Simulation summary

crystal, symmetry, case, theory, result
ordered Ga0.25Al0.75Sb, "I-42m, tetragonal", -, r2SCAN, B_0 55 GPa
Bi3GaO6, "Cmc21, orthorhombic", -, "r²SCAN, averaged at 300 K, over all directions", average hole effective mass 2.91 mₑ
AgZn2AlO4, Pmn21, -, r2SCAN, B_0 139 GPa
K2ZrO2(O2), "Pbcn, orthorhombic", -, HSE06, computed smallest direct gap 5.57 eV
BeGeSi29N40, "Pm, monoclinic", -, r2SCAN, E_form -1.2 eV atom⁻¹
(0001)-oriented Ti4Au2SiN2 surface, "P63/mmc, hexagonal", -, r2SCAN, E_vac − E_F 4.2 eV
TiSi2N4, "P-3m1, trigonal", -, HSE06, E_form -1.2 eV atom⁻¹
K2Th2O5, "Pnna, orthorhombic", -, r2SCAN, average volume per atom 20 Å³ per atom
As2S9, "C2221, orthorhombic", -, r²SCAN+rVV10, density 2.48 g/cc; energy above the convex hull of competing phases 72 meV atom⁻¹; cohesive energy of the solid 3.08 eV atom⁻¹
Pb3Hf2O10, "Pbcn, orthorhombic", "gap: G0W0, wavelength: 589, thickness: 500", "an independent-particle absorption spectrum (r²SCAN, shifted to G0W0's gap)", computed absorption onset relative to the band gap 0.13 eV; n(589 nm) 2.56; optical birefringence at 589 nm 0.186
(001)-oriented Ag4Au4In surface, "C2/m, monoclinic", sites: 1, "RPA, on RPBE's structures", ΔE_ads of OH at the RPA level 0.43 eV
AlSn3I5Cl4, "P-3, trigonal", -, r2SCAN, density 3.79 g/cc; energy above the convex hull of competing phases 47 meV atom⁻¹; cohesive energy of the solid 2.86 eV atom⁻¹